Calculated properties

- delta-HfN: RPBE (remark: not checked against measurements) Fermi surface area (both spin channels included) 45.5 Å⁻², average carrier speed at the Fermi level 11.0 ×10⁵ m/s, density of states at the Fermi level 0.321 states/(eV atom)
- gaseous SiPhCl2, name: dichloro(phenyl)silicon: r2SCAN-D4//ωB97X-D3(BJ) (remark: not checked against measurements) vertical ionisation energy (VIE) 7.89 eV, adiabatic IE 6.87 eV, vertical first electron affinity 1.40 eV, EA (adiabatic) 2.12 eV, VDE (anion) 2.95 eV